We ran r2SCAN on r2SCAN+rVV10 geometries on the adsorbed product of the step Hf-O-H* + InMe3 → Hf-O-InMe2* + CH4 (earlier: HfCl4 binds at O-H and loses Cl as HCl, then H2O replaces the grafted group's Cl with OH, releasing HCl (three times)) on α-cristobalite SiO<sub>2</sub> (101) with silanol number α<sub>OH</sub> = 4.9 nm⁻² (single silanols) (coverage 0.61 × 10¹⁴ cm⁻²) (remark: the product may have lower forms) and found that its ΔE<sub>vac</sub> relative to the adsorbate-free surface is -0.68 eV.

When intact adsorbed acetic acid on pristine monoclinic HfO<sub>2</sub>(-111) (coverage 0.76 × 10¹⁴ cm⁻²) is calculated with r2SCAN on r2SCAN+rVV10 geometries (remark: at best metastable, as a reacted form is lower), the ΔE<sub>vac</sub> relative to the adsorbate-free surface is -0.33 eV.

We ran r2SCAN on r2SCAN+rVV10 geometries on the adsorbed product of the step O-H* + WF6 → O-WF5* + HF on hydroxylated α-Al2O3(0001), with 15.3 bridging OH per nm² (coverage 0.73 per nm²) (remark: the product may have lower forms) and found that its ΔE<sub>vac</sub> relative to the adsorbate-free surface is 1.42 eV.

We ran r2SCAN on r2SCAN+rVV10 geometries on intact adsorbed PH3 on adsorbate-free Si(100) with buckled Si-Si dimers in a p(2×2) arrangement (coverage 0.85 × 10¹⁴ cm⁻²) and found that its ΔE<sub>vac</sub> relative to the adsorbate-free surface is -0.78 eV.